Computed values

| Crystal | Space group | Method | Remark | Result |
|---|---|---|---|---|
| Sc3PtNi2 | P4/mmm | MACE-MPA-0 (machine-learned potential) | without LO-TO splitting | highest-frequency Γ mode without LO–TO splitting 224 cm-1 |
| SrRh<sub>3</sub>Ga<sub>2</sub> | P6/mmm, hexagonal | DFT-LDA | doubtful | near-Fermi-level density of states (DOS, window half-width ≈ 0.2 eV) 0.544 states/eV per atom |